Computed values

1. Hf2CuCd (P4/nmm): r2SCAN formation energy -0.14 eV per atom